Simulation summary

When a threefold-coordinated C atom on a top-layer Si site (three C neighbors, one dangling bond) near the polar 4H-SiC/SiO₂ interface in model 4 (0.9 Å into the 4H-SiC from interface 1, the Si face, (0001), of 4H-SiC against SiO2, total charge 0, reaction: C-Cl + H2O → C-OH + HCl) is calculated with HISS (remark: one path at one site in one model; the bonds that change differ from those named; not checked against measurements), the forward reaction barrier is 2.63 eV, the reverse reaction barrier is 2.31 eV and the total-energy change from initial to final state is 0.32 eV.
When a gallium dangling bond back-bonded to three arsenic atoms near the interface of Al₂O₃ with the (110) surface of In₀.₅Ga₀.₅As (1.2 Å into the In0.5Ga0.5As from interface 1, the upper (110) face of In0.5Ga0.5As against Al2O3, total charge 0, reaction: Ga-H + H′2 → Ga-H′ + HH′) is calculated with DFT-HSE06 (remark: one path at one site in one model; not checked against measurements), the forward reaction barrier is 0.70 eV, the reverse reaction barrier is 1.17 eV and the total-energy change from initial to final state is -0.47 eV.